LaZnIn (P63mc), Ge substituting for In, 1 in 8 by r²SCAN -> substitution energy E_sub -0.13 eV
In4NPAs2 (P-42m), point defect S_As, 1 in 8 by HSE -> substitution energy E_sub -0.76 eV
Sr2Pt5Ag5 (Pmmm), point defect Cu_Ag (12-fold site), 1 in 10 by GGA-PBEsol -> substitution energy E_sub -0.04 eV
Ta5Al3 (Fmmm), point defect Sn_Ta (14-fold site), 1 in 20 by GGA-PBEsol -> substitution energy E_sub 1.00 eV